Calculated properties

## protolytic elimination of HBr from MoO2BrF + HF to form MoO2F2 in the gas phase
ωB97X-D3(BJ) results
d(Mo-Br) for the reacting bond of reactant 1: 2.39 Å
MBO of the reacting Mo–Br bond in reactant 1: 1.02
atomic charge of Mo in the first reactant from Hirshfeld population analysis: 0.96 e
second reactant's reacting H–F bond length: 0.93 Å
Mayer bond order in reactant 2 of the H–F bond involved in the reaction: 0.97

## the transition state of the gas-phase protolysis MoO2(OH)Br + H2O → MoO2(OH)2 + HBr, singlet path
ωB97X-D3(BJ) results
distance between the Mo and Br atoms of the bond being broken: 3.03 Å
breaking-bond Mo-Br MBO: 0.37
distance between the H and O atoms of the bond being broken: 1.29 Å
breaking-bond H-O MBO: 0.31
length of the developing molybdenum–oxygen bond: 1.99 Å
Mayer bond order (MBO) of the Mo–O bond being formed: 0.64

## pre-reactive complex for the silylation reaction MoBr4 + SiHCl3 → Mo(SiCl3)Br3 + HBr in the gas phase, triplet
ωB97X-D3(BJ) results
length of the Mo–Br bond that is cleaved in the reaction: 2.38 Å
Mayer bond order of the Mo–Br bond broken in the reaction: 1.11
length of the H–Si bond that is cleaved in the reaction: 1.46 Å
Mayer bond order of the H–Si bond broken in the reaction: 0.94
d(Mo–Si) for the bond formed by the reaction: 3.79 Å
Mayer bond order of the new Mo–Si bond made by the reaction: 0.00